DFT results

a-HfO2 with a surface OH coverage of 6.7 per nm², reaction MoF6 → MoF5* + F* (with one of the surface's O pulled off it and onto the Mo in the product's settled form), surface cell area 1.19 nm², p = 10 Pa by transition-state theory on rev-vdW-DF2//r2SCAN+rVV10 (remark: this method missed its lab check on sticking probabilities; a higher saddle may lie on the way; one patch of a glass that a learned potential made; other bonds change too) → log10 of the rate constant of the reverse reaction in s⁻¹ at 250 °C 0.7, log10 of the fraction of impinging molecules that react at 250 °C 0.0
W (110), bare, reaction Hf(NMe2)4 → C8H23HfN4* + H* (by C-H scission; Hf(NMe2)4 = tetrakis(dimethylamido)hafnium) at a full inhibitor layer of 1-hexyne (bound by BuCCH → C6H9* + ½ H2; 5.4 per nm²), less one molecule per cell,, surface cell area 1.48 nm², p = 10 Pa by transition-state theory on r2SCAN+rVV10 (remark: not checked against measurements; a product has no bond to the surface, and might desorb; with estimated vibrations) → log10 of the rate constant of the reverse reaction in s⁻¹ at 250 °C 4.3
bare (100) face of TiN, reaction CH3S* → CH3* + S* at a full inhibitor layer of methanethiol (bound by MeSH → CH3S* + ½ H2; 6.2 per nm²), simulation cell cross-section 1.78 nm² by transition-state theory on optB88-vdW//r2SCAN+rVV10 (remark: r2SCAN+rVV10 missed its lab check on layers' densities and losses; the products may lie far above their lowest places) → log10 of the rate constant of the reverse reaction in s⁻¹ at 250 °C 6.1
bare Ru(0001), reaction C4H10O3P* + H2 → BuPO3H2 + H* at a full inhibitor layer of butylphosphonic acid (bound by BuPO3H2 → PC4H10O3* + ½ H2; 5.7 per nm²), 1.57 nm² cell, gas at 10 Pa by transition-state theory on rev-vdW-DF2//r2SCAN+rVV10 (remark: r2SCAN+rVV10 missed its lab check on layers' densities and losses) → log10 of the rate constant of the reverse reaction in s⁻¹ at 250 °C 11.8, log10 of the fraction of impinging molecules that react at 250 °C -9.8
Mo (110), bare, reaction [C6H5N]H* + MoCl5 → [C6H5N]MoCl4* + HCl at a full inhibitor layer of aniline (bound by aniline → C6H6N* + ½ H2; 2.6 per nm²), surface cell area 1.54 nm², p = 10 Pa by transition-state theory on r2SCAN+rVV10 (remark: not checked against measurements; each molecule is taken to wait as the bound ion; with estimated vibrations) → log10 of the rate constant of the reverse reaction in s⁻¹ at 400 °C 7.1, activation energy from the local Arrhenius slope for gaseous product desorption at 400 °C 0.45 eV, log10 of the attempt frequency for desorption of the volatile product in s⁻¹ at 400 °C 15.5, log10 of the desorption rate constant of the gaseous product in s⁻¹ at 400 °C 12.1, log10 of the fraction of impinging molecules that react at 400 °C -1.8
a-SiO2 with a surface OH coverage of 4.1 per nm², reaction O-H* + Ru(EtCp)(dmpd) → O-Ru(EtCp)* + Hdmpd (Ru(EtCp)(dmpd) = (2,4-dimethylpentadienyl)(ethylcyclopentadienyl)ruthenium) at a full inhibitor layer of acetic acid (bound by AcOH + OH* → C2H3O2* + H2O; 3.4 per nm²), surface cell area 1.45 nm², p = 10 Pa by transition-state theory on r2SCAN+rVV10 (remark: not checked against measurements; from a constrained structure, not a true saddle; one patch of a glass that a learned potential made; the slab has a lower form; with estimated vibrations) → log10 of the rate constant of the reverse reaction in s⁻¹ at 250 °C 10.6, log10 of the fraction of impinging molecules that react at 250 °C -15.5